Calculated properties

amorphous In-Ga-O with In:Ga = 1:1, In atom (bonded to 6 O; to 5 O without the defect; 3.09 Å from the defect) at interstitial H (charge -1; as H on metal; nearest metals Ga at 1.7 Å, In at 1.8 Å, Ga at 2.7 Å, In at 3.1 Å and Ga at 3.3 Å) / DFT (r2SCAN) (remark: not checked against measurements; a learned potential made the glass; usually not the lowest form at this charge; includes a lasting rearrangement of the glass; without the cell's charged background, about 0.2 eV higher per unit of positive charge; with the core hole its sign may differ) / initial-state ΔBE(In 1s) vs. the In mean in the defect-free film: -0.31 eV / initial-state chemical shift of the In 1s XPS binding energy from the same atom's defect-free value: -0.28 eV
Si(110), with one H on each top Si atom, then modified (added H: 9.6 per nm²), recoil ejection of H from the surface, kick along the outward normal to the H atom, which has 1 H-Si bond to the surface and is outermost, 1.25 nm² cell at 0 K, one trajectory after a recoil of 3.933 eV / r2SCAN molecular dynamics / rise in potential energy 2.07 fs into the simulation: 1.15 eV / rise in potential energy 4.78 fs into the simulation: 2.62 eV / rise in potential energy 8.86 fs into the simulation: 3.29 eV / rise in potential energy 14.74 fs into the simulation: 3.55 eV
single HF molecule on free-standing monolayer hexagonal BN with a ten-atom hole made of two fused rings, each of the 8 atoms at its rim capped by one H, at the permeation transition state, relaxed defect with two inequivalent sides, one labeled upper / r2SCAN+rVV10 / average in-plane displacement of the opening's nearest atoms away from the guest: 0.05 angstrom
cubic Ni (nickel) (space group Fm-3m), unsupported Ø 0.48 nm nanowire with [100] axial orientation, made, 6-atom repeat unit / RPBE on rescaled PBEsol geometries (remark: this method missed its lab check on elements' work functions) / electron work function: 4.15 eV
glassy Al3O3N, reaction Al-O + H2 → Al-H + H-O of one molecule with one Al-O bond, one bond selected for low ETS, r = 1.9 Å, CN(attacked Al) = 5 O, CN(leaving O) = 3 Al, θ(Al–O–Al) = 122° and 145° relative to the bond / rev-vdW-DF2 on r2SCAN+rVV10 geometries (remark: the same calculation in r2SCAN+rVV10 missed its lab check on reaction energies; a learned potential made the glass; the search is unsure in glasses with a metal; the molecule falls apart with no barrier) / ΔE_rxn (vs. free molecule + empty glass, negative = favourable): 1.32 eV
amorphous In-Zn-O with In:Zn = 1:3, hydroxyl's O at interstitial H (charge +1) / LAK with a full core hole on r2SCAN geometries (remark: such values missed their lab check; a learned potential made the glass; some sites include a lasting rearrangement of the glass) / first-moment (centroid) shift ΔE of the O K-edge absorption versus the same atom in the defect-free host, mean for the 8 sites coordinated to 1 In and 2 Zn: 0.90 eV / O K-edge XAS centroid shift versus the same atom in the defect-free cell, averaged over 12 sites with 3 Zn neighbours: 0.94 eV
bare NiAl(110), ordered monolayer of the sulfonic acid C6H6O3S (R-SO3H → RSO3* + ½ H2, R = phenyl), 4.33 molecules per nm², 2 per cell / rev-vdW-DF2 (remark: this kind of calculation missed its lab check) / height of the monolayer's topmost atom above that of the uncoated surface, excluding hydrogen atoms: 6.9 angstrom
bare (111)-oriented copper surface, C atom (in CH3N; bonded to 3 H and N) of the adsorbed product of the step NMe2* → NMe* + CH3* (earlier: NMe2 is adsorbed alone), surface coverage 1.14 nm⁻² / r2SCAN ΔSCF on r2SCAN+rVV10 geometries (remark: its lab check passed, but had no case like this; the product may have lower forms) / C 1s core-level binding energy relative to EF (calibrated against one experimental peak): 284.93 eV
monoclinic hafnium oxide, S_O–Sn_Hf center, charge -2, on the O site with 3 Hf at 2.04 to 2.14 Å, atom: Hf with 6 O at 2.08 to 2.29 Å and 1 S at 2.38 Å, 2.4 Å from the defect / r2SCAN ΔSCF (remark: such values missed their lab check, which had only other elements; the frozen core may make Hf's shifts 10 to 20% too large) / change in hafnium 4f binding energy from its perfect-crystal value: -0.80 eV / initial-state component of the hafnium 4f XPS chemical shift, referenced to the defect-free host: -0.51 eV / ΔEB(Hf 4f) due to final-state effects (vs. the pristine host): -0.29 eV
three-step thermal ALD process for MoSi2 with a MoBr4 dose, a SiCl4 dose and a H2 dose, in that order, on Mo/Si-terminated tetragonal MoSi2(110), doses: 10 Pa for 2 s then 100 Pa for 10 s then 100 Pa for 10 s, with 5 s purges / a mean-field microkinetic model on r2SCAN+rVV10//rev-vdW-DF2 (worse than guessing on published processes) (remark: this model missed its lab check; growth from the precursor alone may be false; no growth of MoSi2; that may be false, as this functional puts deposition too far uphill) / net Mo deposition per ALD cycle at 100 °C: 0.00 atoms/nm² / net Si deposition per ALD cycle at 100 °C: 0.00 atoms/nm²
amorphous SiO2 capacitor with W(110) electrodes and 1.8 excess O atoms per nm², O atom (bonded to 1 Si at 1.60 Å and 1 Al at 1.72 Å with an angle of 123°; bonded to the added Al; 4.2 Å into the amorphous SiO2 from the electrode's outer plane) at Al on Si's site (3.0 Å into the amorphous SiO2 from the electrode's outer plane) in a stack / PBEsol ΔSCF on r2SCAN geometries (remark: atoms' shifts narrowly missed their lab check; one small model of the interface; the stack has a lower, rebuilt form; includes a wider rearrangement of the stack; the oxide's binding energies are probably too high) / Fermi-level-referenced O 1s binding energy (calibrated with one measured line): 531.41 eV
cubic GaAs (gallium arsenide) (space group F-43m), Al_Ga at the As core of the 90° Shockley partial dislocation, Burgers vector 1/6⟨112⟩, line along ⟨110⟩, glide plane (111), core structure: glide set, with the double-period reconstruction, one defect per 16.0 Å of line / HSE06 on r2SCAN geometries (remark: the same calculation in r2SCAN missed its lab check in Si) / segregation energy to the dislocation with EF at VBM + 0.25 eV, sign chosen so that positive means attraction: 0.01 eV / segregation energy to the dislocation with EF at VBM + 1.11 eV, sign chosen so that positive means attraction: 0.52 eV
(101) face of α-cristobalite (SiO2) bearing 4.9 single silanols (≡Si–OH) per square nanometre, reaction O-W(NtBu)2(NMe2)* + H2O + H2O → O-W(NtBu)2(OH)* + HNMe2 + H2O (co-reactant's ligand exchange; following O-H* + W(NtBu)2(NMe2)2 → O-W(NtBu)2(NMe2)* + HNMe2; the grafted W is bonded to one O of the surface), simulation cell of area 1.63 nm² / transition-state theory on r2SCAN+rVV10 (remark: this method missed its lab check on barriers; the products lie above the transition state) / log10 surface reaction rate constant (s⁻¹, from the adsorbed state, 100 °C): 7.8 / log10 surface reaction rate constant (s⁻¹, from the adsorbed state, 200 °C): 8.1 / log10 surface reaction rate constant (s⁻¹, from the adsorbed state, 300 °C): 8.3 / log10 surface reaction rate constant (s⁻¹, from the adsorbed state, 400 °C): 8.4
single bismuth adatom at an A-type step, with its square microfacet, on Rh(111) / transition-state theory on r2SCAN+rVV10 with PBEsol's prefactor (remark: this method missed its lab check on barriers; the slab's magnetism may be an artefact) / single-path rate of terrace migration by hopping at 25 °C: 6.8e+08 s⁻¹ / single-path rate of terrace migration by hopping at 100 °C: 3.1e+09 s⁻¹ / single-path rate of terrace migration by hopping at 250 °C: 1.8e+10 s⁻¹ / single-path rate of terrace migration by hopping at 400 °C: 4.7e+10 s⁻¹
cubic BAs (space group F-43m), Zn on B's site, in its lowest form at each charge / DFT (r2SCAN) (remark: one charge would lose its carrier to a band; not checked against measurements) / (0/1-) defect level above the top of the valence band: -0.07 eV / pressure coefficient of ε(0/-1) − EV: -1 meV/GPa / pressure dependence of the (0/-1) level depth below EC, d(EC − ET)/dP: -6 meV/GPa
single Mo atom on suspended single-layer 1H-MoTe2 with one V_Te in the top face, activated state for permeation through the membrane / r2SCAN+rVV10 / signed height from the midplane of the layer, positive above: -0.81 angstrom / Bader charge of Mo: 0.56 e / Hirshfeld moment on Mo: 0.26 Bohr magnetons / total magnetic moment: 4 Bohr magnetons / minimum Mo-Mo interatomic separation: 2.42 angstrom / r_min(Mo–Te): 2.60 angstrom
amorphous In-Ga-Zn-O (In:Ga:Zn = 2:3:1), O atom (bonded to 2 In and 1 Ga; to 2 In, 1 Ga and 1 Zn without the defect; 1.78 Å from the defect) at interstitial H (charge -1; as a hydroxyl; nearest metals Zn at 2.4 Å, Ga at 2.6 Å, In at 2.7 Å, In at 2.8 Å and Ga at 3.0 Å) / DFT (r2SCAN) (remark: not checked against measurements; a learned potential made the glass; it may ionize in a larger cell; metals trap two of the electrons, and in HSE06 such forms are almost never as stable as charge +1; without the cell's charged background, about 0.2 eV higher per unit of positive charge; with the core hole its sign may differ) / initial-state ΔBE(O 1s) vs. the O mean in the defect-free film: -0.28 eV / initial-state chemical shift of the O 1s XPS binding energy from the same atom's defect-free value: -0.36 eV
cubic indium oxide, Mn_In, indium site having 6 oxygen neighbours, mean distance 2.19 Å, excess of spin-up over spin-down worth 3 μB at charge +1 and 4 μB at charge 0, charge +1 relaxed to a metastable form / HISS (remark: such values missed their lab check) / relaxation energy in charge state +1, from the equilibrium geometry of charge state 0: 1.25 eV / Huang–Rhys factor for lattice relaxation after the charge-state change 0 → +1, evaluated in charge state +1: 27 / effective vibrational quantum ħΩ at charge +1 along the generalized coordinate Q between charge states +1 and 0: 42 meV / relaxation energy in charge state 0, from the equilibrium geometry of charge state +1: 1.59 eV / Huang–Rhys factor for lattice relaxation after the charge-state change +1 → 0, evaluated in charge state 0: 41 / effective vibrational quantum ħΩ at charge 0 along the generalized coordinate Q between charge states +1 and 0: 36 meV
O diffusion along the coincidence interface of Ir(111) with N-terminated wurtzite AlN(000-1), matched at 4:3 surface cells, rotated by 30°, AlN strained by 1% and 1% / RPBE (remark: the same calculation in r2SCAN missed its lab check; an idealized interface) / substitutional O energy relative to the most stable O site there: 0.66 eV
4H-silicon carbide (space group P63mc), Sc_Si–Si_C center, 4H polytype, charge 0, spin 1/2, on the quasi-cubic site of C and the quasi-cubic site of Si, about C3v symmetry, nucleus: C with 4 Si at 1.96 to 1.99 Å and 1 Sc at 2.28 Å, 4.81 Å from the atom with the most spin / hybrid DFT (HSE06) / smallest-magnitude principal value of the ¹³C hyperfine tensor: -1.69 MHz / principal ¹³C hyperfine coupling constant of intermediate magnitude: -1.69 MHz / ¹³C hyperfine principal value Azz (largest in magnitude): 2.58 MHz / core-polarization contribution to the ¹³C isotropic hyperfine coupling constant: -0.98 MHz
NH2 on the fluorinated anatase TiO2(001) surface (terminal F, 4.7 per nm²), molecular adsorption, coverage 0.78 nm⁻² / r2SCAN+rVV10 (remark: the real surface's reconstruction is left out) / d_min(N_ads-Ti_surf): 2.15 angstrom / largest Δr(N–H) upon adsorption: -0.005 angstrom
hydroxylated monoclinic ZrO2 (-111) facet with 4.5 μ-OH groups per nm², surface Zr atom (bonded to 6 O, and to O of the adsorbate; 1.2 Å below the adsorbate-free surface's top heavy atom) beside the adsorbed product of the step (O)2Zr(NEtMe)2* + H2O → (O)2Zr(NEtMe)(OH)* + HNEtMe (earlier: Zr(NEtMe)4 binds at O-H and loses NEtMe as HNEtMe, then the grafted group loses NEtMe as HNEtMe to another O-H), surface coverage 0.75 nm⁻² / r2SCAN on r2SCAN+rVV10 geometries (remark: the product may have lower forms) / Q_Bader of Zr (ground state): 2.69 e / final-state Bader charge of Zr, including the core-hole charge: 2.73 e
amorphous Ga-Zn-O with Ga:Zn = 5:1, O atom (neighbours Ga at 1.86 Å (which has 4 O), Ga at 1.89 Å (4 O), Ga at 1.98 Å (4 O); 1.81 Å from the defect) at an O vacancy (charge +2; the missing O was bonded to 3 Ga; nearest metals Ga at 1.8 Å, Ga at 2.4 Å, Ga at 2.6 Å, Ga at 2.9 Å and Ga at 3.3 Å) / r2SCAN with half a core hole (remark: such values missed their lab check; a learned potential made the glass; includes a lasting rearrangement of the glass) / E_onset(with defect) − E_onset(without defect) for the same atom's O K-edge absorption: -0.22 eV / O K-edge XAS centroid shift vs. the same atom in the defect-free structure: -0.51 eV
non-crystalline Ga2O3, Ga atom (with a share of the trapped electrons; neighbours O at 1.88, 1.92 and 2.06 Å; nearest metal Ga at 2.54 Å; 1.38 Å from the defect) at an O vacancy holding one H (charge -1; as H on metal; the missing O was bonded to 3 Ga; nearest metals Ga at 1.4 Å, Ga at 1.5 Å, Ga at 2.6 Å, Ga at 2.8 Å and Ga at 3.4 Å) / DFT (r2SCAN) (remark: a learned potential made the glass; the structure isn't a minimum in HSE06; metals trap two of the electrons) / additional s electron count in the atom's sphere compared with its defect-free value: 0.12